compound, symmetry, theory, remark, energy of mixing from Cs3ScF6 and Rb3ScF6 in the Fm-3m structure [meV/atom]
Cs2RbScF6, Fm-3m, HISS, doubtful: it includes the strain energy of another functional's geometry, -34.51